First-principles data

According to rev-vdW-DF2//r2SCAN+rVV10, the reaction N-SiH2(NEt2)* + H → N-SiH2* + HNEt2 (ligand's removal by a hydrogen atom; following N-H* + SiH2(NEt2)2 → N-SiH2(NEt2)* + HNEt2; the grafted Si is bonded to one NH of the surface) on β-Si3N4(0001) with mixed NH2 (6.0 per nm²) and NH (6.0 per nm²) termination (1.50 nm² cell) (remark: not checked against measurements) has a precursor-state adsorption energy before reaction (negative = bound) of -0.05 eV and an overall reaction energy, from separated reactants to separated products of -0.29 eV. According to ωB97M-V//r2SCAN+rVV10, the reaction O-SiMe2(NMe2)* + H2O2 → O-SiMe2(OOH)* + HNMe2 (co-reactant's ligand exchange; following O-H* + SiMe2(NMe2)2 → O-SiMe2(NMe2)* + HNMe2; the grafted Si is bonded to one O of the surface) on α-cristobalite SiO2(101) terminated by 4.9 non-geminal single silanol groups per nm² (1.63 nm² cell) (remark: not checked against measurements) has a precursor-state adsorption energy before reaction (negative = bound) of -0.69 eV, an overall reaction energy, from separated reactants to separated products of -0.32 eV, a reaction energy ΔE, separated reactants → separated products, at the most favorable site found of -0.40 eV, a reaction energy excluding product desorption (separated reactants to adsorbed products) of -1.23 eV and a product desorption energy of 0.90 eV. According to HSE06-D3(BJ)//r2SCAN+rVV10 with a CCSD(T) cluster correction, the reaction O-H* + SiH3(NiPr2) → O-SiH3* + HNiPr2 (first ligand exchange) on Si(100)-(2×1):OH,H (1 OH + 1 H per dimer, all OH on one side of the row) (1.18 nm² cell) (remark: not checked against measurements) has an energy of adsorption of the unreacted species (exothermic taken as negative) of -0.70 eV, an energy of the separated products relative to the separated reactants of -0.84 eV, an energy change on going from infinitely separated reactants to surface-bound products, before any desorb of -1.21 eV and a gaseous product desorption energy of 0.37 eV. At the r2SCAN+rVV10 level, the reaction SiH3(g) + H* → SiH4(g) (abstraction by a radical) at a surface Ge atom on H-covered Ge(110) (1.36 nm² cell) (remark: not checked against measurements; the surface has already gained unpaired spins) shows a precursor-state adsorption energy before reaction (negative = bound) of -0.16 eV. At the ωB97M-V//r2SCAN+rVV10 level, the ligand transfer F* + Zn(C2H5)2 → C2H5* + ZnF(C2H5), which hands C2H5 to a top Hf atom (originally bonded to 5 F and 3 O) on fluorinated monoclinic HfO2(-111), with 18.3 F per nm² (1.31 nm² cell) (remark: not checked against measurements; the starting site has a lower form; the surface is metastable, as it has a lower form) shows an adsorption energy of the unreacted molecule (negative = exothermic) of -0.59 eV, a net reaction energy including product desorption, relative to the separated reactants of 1.05 eV, an E(adsorbed products) − E(separated reactants) of -0.53 eV and an E_des of the gaseous product of 1.58 eV. At the r2SCAN+rVV10 level, the reaction C2H2(g) → C2H2* (addition to dangling bonds; one C atom bonds to each site) at neighbouring atoms of two dimers in one row (bare Ge and bare Ge) on clean Si(001)-(2×1) surface (2.36 nm² cell) (remark: not checked against measurements) shows a precursor-state adsorption energy before reaction (negative = bound) of -0.57 eV. At the ωB97M-V//r2SCAN+rVV10 level, the reaction O-H* + SiPh(OMe)3 → O-SiPh(OMe)2* + MeOH (first ligand exchange) on hydroxylated α-Al2O3(0001) with 15.3 bridging OH/nm² (1.37 nm² cell) (remark: not checked against measurements) shows a precursor-state adsorption energy before reaction (negative = bound) of -1.23 eV, an overall reaction energy, from separated reactants to separated products of -0.62 eV, a reaction energy ΔE, separated reactants → separated products, at the most favorable site found of -0.86 eV, a reaction energy excluding product desorption (separated reactants to adsorbed products) of -1.38 eV and a product desorption energy of 0.75 eV. According to r2SCAN+rVV10, the ligand transfer O* + TiF4 → O-TiF3* + F*, which hands F to a top Zn atom (originally bonded to 3 O) on unmodified (10-10) surface of B4-type (wurtzite) ZnO (1.34 nm² cell) (remark: not checked against measurements) has an adsorption energy of the unreacted molecule (negative = exothermic) of -2.48 eV. At the r2SCAN+rVV10 level, the reaction SiH2Cl2(g) → SiH2Cl* + Cl* (dissociative adsorption) at the two atoms of one dimer (bare Si and bare Si) on Si(001)-(2×1) with H on the surrounding sites and one subsurface Sn atom right under the reaction site (2.36 nm² cell) (remark: not checked against measurements) shows a precursor-state adsorption energy before reaction (negative = bound) of -0.39 eV and an energy of reaction, from isolated reactants to product of -2.35 eV. According to r2SCAN+rVV10, the reaction GaCl3(g) → GaCl2* + Cl* (dissociative adsorption; GaCl2 goes to the Ga atom and Cl to the N atom) at two bonded surface atoms (bare Ga and bare N) on clean GaN(11-20) (1.14 nm² cell) (remark: not checked against measurements) has a precursor-state adsorption energy before reaction (negative = bound) of -3.21 eV and a reaction energy at the most stable site found, from separated reactants to product of -1.33 eV.